Simulation summary

Formula & Symmetry & Method & Result \\
\hline
Sr$_5$Pt$_{19}$ & #166 & r2SCAN & bulk resistivity times mean free path along the axis where the product is largest 30.6 ×10⁻¹⁶ Ω m² \\
Ti$_3$Nb$_2$Rh$_2$ & #139 & r2SCAN & bulk resistivity times mean free path along the axis where the product is largest 37.8 ×10⁻¹⁶ Ω m² \\
PdAl3 & Pnma & r2SCAN & bulk resistivity times mean free path along the axis where the product is largest 17.9 ×10⁻¹⁶ Ω m² \\
CrTi$_5$N$_6$ & #12 & r2SCAN & bulk resistivity times mean free path along the axis where the product is largest 24.4 ×10⁻¹⁶ Ω m² \\
ScNb2Al & P4/mmm & r2SCAN & bulk resistivity times mean free path along the axis where the product is largest 18.3 ×10⁻¹⁶ Ω m² \\
K$_2$Ag$_2$Au & #71 & r2SCAN & bulk resistivity times mean free path along the axis where the product is largest 43.8 ×10⁻¹⁶ Ω m² \\
Ni$_6$RuGa & #69 & r2SCAN & bulk resistivity times mean free path along the axis where the product is largest 12.9 ×10⁻¹⁶ Ω m²; degree of transport spin polarisation 48 % \\
La$_5$CoPb$_3$ & #193 & r2SCAN & bulk resistivity times mean free path along the axis where the product is largest 92.6 ×10⁻¹⁶ Ω m²; degree of transport spin polarisation -63 % \\
TiNi14Al & P4/mmm & r2SCAN & bulk resistivity times mean free path along the axis where the product is largest 15.7 ×10⁻¹⁶ Ω m²; degree of transport spin polarisation 47 % \\
Sc3Au2Zn2 & Cmmm & r2SCAN & bulk resistivity times mean free path along the axis where the product is largest 18.5 ×10⁻¹⁶ Ω m² \\
Ag6Au5In & Immm & r2SCAN & bulk resistivity times mean free path along the axis where the product is largest 12.6 ×10⁻¹⁶ Ω m² \\
Y$_5$SbSe$_4$ & #71 & r²SCAN+rVV10 & bulk resistivity times mean free path along the axis where the product is largest 18.7 ×10⁻¹⁶ Ω m² \\
V$_4$AuSiC$_2$ & #187 & r2SCAN & bulk resistivity times mean free path along the axis where the product is largest 17.0 ×10⁻¹⁶ Ω m² \\
Zr3Ni6Si5 & Pmmn & r2SCAN & bulk resistivity times mean free path along the axis where the product is largest 56.3 ×10⁻¹⁶ Ω m² \\
AsTe3 & R-3m & r²SCAN+rVV10 & bulk resistivity times mean free path along the axis where the product is largest 7.32 ×10⁻¹⁶ Ω m² \\
NdCr$_2$Si$_2$ & #139 & r2SCAN & bulk resistivity times mean free path along the axis where the product is largest 26.7 ×10⁻¹⁶ Ω m² \\